DFT results

With DFT (r2SCAN), we obtain for rhombohedral BeHgZn2Te4 (R3m) a theoretical energy gap of 0.96 eV.
When Te (helical chains) is measured, the band gap is 0.33 eV. With HSE06+D3(BJ), we obtain for tetragonal Te (P4_1) a theoretical energy gap of 0.40 eV.
Calculations on orthorhombic SrMgSi (Pnma) with PBEsol+D3(BJ) yield a theoretical energy gap of 0.00 eV.
Calculations on monoclinic Li3SbO4 (C2/m) with hybrid DFT (HSE06) yield a theoretical energy gap of 4.33 eV.
Calculations on monoclinic In2Al6As6BiSb (Cm) with hybrid DFT (HSE06) yield a theoretical energy gap of 0.77 eV.
With DFT (PBEsol), we obtain for trigonal Hf6PtSn (P-3) a theoretical energy gap of 0.00 eV.
Calculations on triclinic C18H12Br4 (P-1) (at 6 GPa) with HSE06+D3(BJ) yield a theoretical energy gap of 1.78 eV.
With vdW-DF2, we obtain for rhombohedral Li2Ni3As (R-3m) a theoretical energy gap of 0.00 eV.